DFT results

| crystal | space group | system | theory | result |
|---|---|---|---|---|
| LaYNb<sub>2</sub>O<sub>8</sub> | #5 | +4.5% biaxial strain in the (010) plane | DFT-PBEsol | lattice constant a 7.433 Å; lattice constant b 10.80 Å; lattice constant c 5.337 Å; density 5.532 g/cm³; mean distance to the nearest neighbour 1.975 Å; shortest distance from O to its first shell of neighbours 1.856 Å |
| Ge5C3 | P3m1 | - | DFT-r2SCAN | lattice constant a 3.518 Å; lattice constant c 11.66 Å; density 5.304 g/cm³; mean distance to the nearest neighbour 1.999 Å; shortest distance from Ge to its first shell of neighbours 1.925 Å; longest distance from Ge to its first shell of neighbours 2.480 Å |